Computed values

## AgSbH2F8 (P-1)
r²SCAN+rVV10 shifted to the HSE06 gap results
principal refractive index at 589 nm (27° from a): 1.45
refractive index at 589 nm for light polarized at 30° to b: 1.47
589 nm refractive index for polarization 29° off the c-axis: 1.49

## C12H14MgN4O10 (P-1)
r²SCAN+rVV10 shifted to the HSE06 gap results
refractive index at 589 nm for light polarized at 46° to b: 1.46
589 nm refractive index for polarization 36° off the c-axis: 1.80
principal refractive index at 589 nm (42° from a): 1.85

## Cs2Sc2TiS6 (C2/m)
r²SCAN+rVV10 shifted to the HSE06 gap results
refractive index along c* at a wavelength of 589 nm: 2.45
n (E ∥ a, λ = 589 nm): 2.91
n (E ∥ b, λ = 589 nm): 2.93

## CaCoSi2O6 pyroxene
r²SCAN+U shifted to the HSE06 gap results
589 nm refractive index for polarization 33° off the c-axis: 1.72
n (E ∥ b, λ = 589 nm): 1.74
principal refractive index at 589 nm (49° from a): 1.75

## Cs2TcI5Br (I4mm)
r²SCAN+rVV10 shifted to the HSE06 gap results
refractive index at 589 nm (E ⊥ c): 2.80
refractive index n in the crystallographic c direction at λ = 589 nm: 2.54

## NaAl5Ti2O12 (Pbam)
r²SCAN shifted to the HSE06 gap results
n (E ∥ a, λ = 589 nm): 1.87
n (E ∥ b, λ = 589 nm): 1.87
refractive index n in the crystallographic c direction at λ = 589 nm: 1.95

## BiInV2O8 (P-3m1)
r²SCAN shifted to the HSE06 gap results
refractive index at 589 nm (E ⊥ c): 2.11
refractive index n in the crystallographic c direction at λ = 589 nm: 2.19

## Sr2Ac3PaN6 (C2/m)
r²SCAN shifted to the HSE06 gap results
589 nm refractive index for polarization 35° off the c-axis: 2.76
n (E ∥ b, λ = 589 nm): 2.92
principal refractive index at 589 nm (54° from a): 3.00

## TaOBr3 (C2/m)
r²SCAN+rVV10 shifted to the HSE06 gap results
n (E ∥ b, λ = 589 nm): 2.22
589 nm refractive index for polarization 46° off the c-axis: 2.33
principal refractive index at 589 nm (17° from a): 2.44

## SrGd2O4 (Pnma)
r²SCAN shifted to the HSE06 gap results
n (E ∥ a, λ = 589 nm): 1.98
n (E ∥ b, λ = 589 nm): 2.03
refractive index n in the crystallographic c direction at λ = 589 nm: 2.01

## Li2Sc2ZrSe6 (C2/m)
r²SCAN shifted to the HSE06 gap results
refractive index along c* at a wavelength of 589 nm: 2.80
n (E ∥ a, λ = 589 nm): 3.33
n (E ∥ b, λ = 589 nm): 3.36

## K2In3GaBr6 (C2/m)
r²SCAN+rVV10 shifted to the HSE06 gap results
principal refractive index at 589 nm (49° from a): 2.27
n (E ∥ b, λ = 589 nm): 2.27
589 nm refractive index for polarization 34° off the c-axis: 2.28

## MgMnP2O7 (P21/c)
r²SCAN+U shifted to the HSE06 gap results
589 nm refractive index for polarization 12° off the c-axis: 1.64
principal refractive index at 589 nm (11° from a): 1.65
n (E ∥ b, λ = 589 nm): 1.66

## Na2CuHgBr6 (P1)
r²SCAN+rVV10 shifted to the HSE06 gap results
refractive index at 589 nm for light polarized at 45° to b: 2.04
principal refractive index at 589 nm (19° from a): 2.25
589 nm refractive index for polarization 41° off the c-axis: 2.34

## AgTcCl5 (P-1)
r²SCAN+rVV10 shifted to the HSE06 gap results
589 nm refractive index for polarization 38° off the c-axis: 2.27
589 nm refractive index for polarization 52° off the c-axis: 2.57
n(589 nm) nearly ⊥ bc: 2.95

## Na5TbW4O16 (I41/a)
r²SCAN shifted to the HSE06 gap results
refractive index at 589 nm (E ⊥ c): 1.86
refractive index n in the crystallographic c direction at λ = 589 nm: 1.87

## W(PO4)2 (P-3m1)
r²SCAN+rVV10 shifted to the HSE06 gap results
refractive index at 589 nm (E ⊥ c): 2.19
refractive index n in the crystallographic c direction at λ = 589 nm: 2.15

## meridianiite (MgSO4·11H2O)
r²SCAN+rVV10 shifted to the HSE06 gap results
refractive index at 589 nm for light polarized at 38° to b: 1.43
principal refractive index at 589 nm (3° from a): 1.45
589 nm refractive index for polarization 23° off the c-axis: 1.45

## BiPaS4 (C2/m)
r²SCAN+rVV10 shifted to the HSE06 gap results
refractive index at 589 nm normal to the bc plane: 2.55
n (E ∥ b, λ = 589 nm): 3.10
refractive index n in the crystallographic c direction at λ = 589 nm: 3.22

## CmBr2F (R3m)
r²SCAN+rVV10 shifted to the HSE06 gap results
refractive index at 589 nm (E ⊥ c): 1.97
refractive index n in the crystallographic c direction at λ = 589 nm: 1.96

## AgSi2BO6 (C2/c)
r²SCAN shifted to the HSE06 gap results
n (E ∥ b, λ = 589 nm): 1.65
n (E ∥ a, λ = 589 nm): 1.65
refractive index along c* at a wavelength of 589 nm: 1.67

## ScRhO3 (P21/c)
r²SCAN shifted to the HSE06 gap results
n (E ∥ b, λ = 589 nm): 2.70
principal refractive index at 589 nm (21° from a): 2.75
589 nm refractive index for polarization 64° off the c-axis: 2.79

## Ag2TeSe2S (Cc)
r²SCAN+rVV10 shifted to the HSE06 gap results
589 nm refractive index for polarization 48° off the c-axis: 3.70
n (E ∥ b, λ = 589 nm): 3.92
principal refractive index at 589 nm (28° from a): 5.18

## NbSeBr (R3m)
r²SCAN shifted to the HSE06 gap results
refractive index at 589 nm (E ⊥ c): 3.02
refractive index n in the crystallographic c direction at λ = 589 nm: 2.87

## Sb3SeBr7 (P3m1)
r²SCAN+rVV10 shifted to the HSE06 gap results
refractive index at 589 nm (E ⊥ c): 2.93
refractive index n in the crystallographic c direction at λ = 589 nm: 2.78

## KSrCrF6 (P-31c)
r²SCAN+U shifted to the HSE06 gap results
refractive index at 589 nm (E ⊥ c): 1.44
refractive index n in the crystallographic c direction at λ = 589 nm: 1.41

## Cs2NaRuCl6 (P-3m1)
r²SCAN+rVV10 shifted to the HSE06 gap results
refractive index at 589 nm (E ⊥ c): 1.96
refractive index n in the crystallographic c direction at λ = 589 nm: 1.82

## LiMoO2(PO4) (P21/c)
r²SCAN shifted to the HSE06 gap results
principal refractive index at 589 nm (20° from a): 1.85
n (E ∥ b, λ = 589 nm): 1.90
589 nm refractive index for polarization 24° off the c-axis: 1.99

## BaDy2NiO5 (Immm)
r²SCAN+U shifted to the HSE06 gap results
n (E ∥ a, λ = 589 nm): 2.06
n (E ∥ b, λ = 589 nm): 2.05
refractive index n in the crystallographic c direction at λ = 589 nm: 2.08

## RbLu(NH2)4 (C2/c)
r²SCAN shifted to the HSE06 gap results
principal refractive index at 589 nm (43° from a): 1.66
589 nm refractive index for polarization 17° off the c-axis: 1.69
n (E ∥ b, λ = 589 nm): 1.70

## C5H6N2O2S (P-1)
r²SCAN+rVV10 shifted to the HSE06 gap results
refractive index at 589 nm for light polarized at 49° to b: 1.56
principal refractive index at 589 nm (39° from a): 1.86
589 nm refractive index for polarization 43° off the c-axis: 2.08

## PuTiF7 (P21)
r²SCAN shifted to the HSE06 gap results
refractive index n for 589 nm light polarised almost normal to the a–b plane: 1.83
n (E ∥ b, λ = 589 nm): 2.03
principal refractive index at 589 nm (5° from a): 2.08